With r²SCAN, we obtain for ordered Ge0.4375Si0.5625 (P1) a conduction-band density-of-states effective mass of 1.0 m_0, a CB effective density of states at 300 K of 2.6e+19 cm^-3, an energy of the next conduction band above the lowest one of 0.13 eV, a hole effective mass mh* of 0.28 m_0, a density of states effective mass of holes of 0.77 m_0 and an effective DOS Nv (T = 300 K) of 1.7e+19 cm^-3.
With r²SCAN, we obtain for V2Mo (I4/mmm) an ε2^inter(3 eV) of 21 and an ε2^inter(5 eV) of 14.
Calculations on HfCuAu (P4/mmm) with r²SCAN yield a real part of the dielectric function at 633 nm of 7.5 and an absorptive part ε2 of the complex permittivity for 633 nm light of 22.
Calculations on MoN (P63/mmc) with r²SCAN yield a reflectance (λ = 450 nm) of 36 %, a reflectance (λ = 550 nm) of 61 %, a reflectance (λ = 633 nm) of 69 % and a reflectance (λ = 650 nm) of 70 %.
Calculations on ScIrGa2 (Cmcm) with r²SCAN yield a reflectance (λ = 450 nm) of 47 %, a reflectance (λ = 550 nm) of 50 %, a reflectance (λ = 633 nm) of 58 % and a reflectance (λ = 650 nm) of 59 %.
With r²SCAN+rVV10, we obtain for Sr2Pd (C2/m) a plasma frequency ωp of 2.56 eV, an rms electron group velocity at EF of 4.22 ×10⁵ m/s, a product of resistivity and mean free path of 34.6 ×10⁻¹⁶ Ω m², a ħω_p,min of 2.29 eV, a plasma frequency along the direction where it is highest of 2.87 eV and a product of resistivity and electron mean free path along the most favourable axis of 28.8 ×10⁻¹⁶ Ω m².
Calculations on V12FeCo3 (Pmmm) with r²SCAN yield a mean Bader charge on vanadium atoms of 0.53 e, a mean Bader charge on iron atoms of -1.49 e and a mean Bader charge on cobalt atoms of -1.62 e.
Calculations on C5H5F3N2O3 (P2_1/c) with r²SCAN+rVV10 yield a calculated smallest direct gap of 3.65 eV.